DFT results

Fm-3m ScN (100)/P63/mmc MoTe2 (0001) heterostructure by r2SCAN+rVV10 with HSE06 band edges → VBO (ScN relative to MoTe2) 0.904 eV, CBO (ScN relative to MoTe2) 0.618 eV
AlP (110) contacted by Tb by r2SCAN with HSE06 band edges (remark: this method failed a lab check: a barrier's change between two contacts on one III–V crystal; this method failed a lab check: a barrier's change between two nitrides or other such compounds on Si or Ge; 4f levels left out) → Schottky barrier to the conduction band 0.503 eV, Schottky barrier to the valence band 1.75 eV
PbTi0.5Zr0.5O3/LaScO3, strained to KNbO3 (001) by a dielectric-dependent hybrid with spin–orbit coupling → VBO (PbTi0.5Zr0.5O3 relative to LaScO3) 0.960 eV, computed bandgap of PbTi0.5Zr0.5O3 3.14 eV, computed bandgap of LaScO3 6.20 eV
F-43m BeTe (111)A grown on Cmcm La3TaO7 (110), lattice match 3 by r2SCAN+rVV10 → work of interfacial separation 1.63 J/m^2, shortest interatomic distance across the interface 1.50 angstrom, potential step due to the interface dipole 2.41 eV
Fm-3m Pt (100) grown on P-43m Cu3NbSe4 (100) by r2SCAN+rVV10 → shortest interatomic distance across the interface 2.40 angstrom, potential step due to the interface dipole 0.798 eV
AlGaSb2 (110) contacted by Cr3Si by r2SCAN with HSE06 band edges (remark: this method failed a lab check: a barrier's change between two contacts on one III–V crystal; this method failed a lab check: a barrier's change between two nitrides or other such compounds on Si or Ge) → Schottky barrier to the conduction band 0.328 eV, Schottky barrier to the valence band 0.520 eV
P21/m Zn3Mo2O9 (001) grown on I4/mmm Ba4Sb2O (001) by r2SCAN+rVV10 → work of interfacial separation 1.13 J/m^2, shortest interatomic distance across the interface 2.53 angstrom, potential step due to the interface dipole -0.342 eV
P42/mnm RuO2 (110) grown on Pmn21 Cu2CdSiS4 (010) by r2SCAN+rVV10 (remark: this method failed a lab check: work of separation) → work of interfacial separation 1.07 J/m^2
I4/mmm In(101) on P42/mnm CoGa3(111) by r2SCAN+rVV10 → work of interfacial separation 1.53 J/m^2, shortest interatomic distance across the interface 2.69 angstrom, contact potential difference -0.610 eV
Co (0001) deposited on orthorhombic perovskite-structured CaSnO3 (001) by r2SCAN+rVV10 with HSE06 band edges → Schottky barrier to the conduction band 0.666 eV
P42/mnm NiF2 (100) grown on Fd-3m Si (110) by r2SCAN+rVV10 → work of interfacial separation 1.41 J/m^2, shortest interatomic distance across the interface 1.69 angstrom, potential step due to the interface dipole 0.575 eV
P-3m1 Ge2As2Te5 (0001) grown on Pnma BaCu2Se2 (101) by r2SCAN+rVV10 → work of interfacial separation 0.430 J/m^2, shortest interatomic distance across the interface 2.58 angstrom
a-La0.9Hf0.1O1.55/4H-SiC by r2SCAN with hybrid band edges (remark: a learned potential made the glass; this method failed a lab check: barrier for electrons) → CBO (La0.9Hf0.1O1.55 relative to 4H-SiC) 0.133 eV
Fm-3m NdS(100) on Fm-3m Pt(100) by r2SCAN+rVV10 → work of interfacial separation 3.62 J/m^2, shortest interatomic distance across the interface 3.00 angstrom, contact potential difference -3.22 eV
Cmcm ZrSi2 (010) grown on Cmce Ga (001) by r2SCAN+rVV10 → work of interfacial separation 2.41 J/m^2, shortest interatomic distance across the interface 2.79 angstrom, contact potential difference -0.233 eV
R-3m B (10-11) grown on F-43m BN (111)A, lattice match 4 by r2SCAN+rVV10 → work of interfacial separation 4.99 J/m^2, shortest interatomic distance across the interface 1.43 angstrom, potential step due to the interface dipole -1.86 eV